[r²SCAN] shandite-type Pd3Pb2Se2: elastic tensor component C11 = 78.4 GPa, elastic tensor component C12 = 50.8 GPa, elastic tensor component C13 = 53.6 GPa, elastic tensor component C33 = 117 GPa, elastic tensor component C44 = 25.9 GPa, elastic tensor component C14 = -4.5 GPa